{"compound": "Ga1 Hf3 Rh6 Zn2", "space_group": "Immm, #71", "method": "r²SCAN", "DOS within ~0.4 eV of E_F [states/eV per atom]": 0.438}
{"compound": "Ge1 P1 Tl1", "space_group": "P3m1, #156", "method": "GGA-PBEsol", "DOS within ~0.2 eV of E_F [states/eV per atom]": 0.043, "polycrystalline shear modulus in the Voigt-Reuss-Hill approximation [GPa]": 30.94, "Hill Young's modulus E_H [GPa]": 78.43, "elastic stiffness coefficient c11 [GPa]": 99.92, "elastic stiffness coefficient c12 [GPa]": 34.31, "elastic stiffness coefficient c13 [GPa]": 29.31}